Computed values

Mg2Ni9O13 [C2/m]
functional: HSE06
computed band gap: 0.0 eV